{"compound": "Mn2Fe2CoNi3", "space_group": "P4mm", "system": "+3% biaxial strain in the (001) plane, other dimensions held", "method": "MEAM (force field)", "strain energy Es [meV atom⁻¹]": 22.85, "average in-plane stress (σxx + σyy)/2 (tensile > 0) [GPa]": 9.767}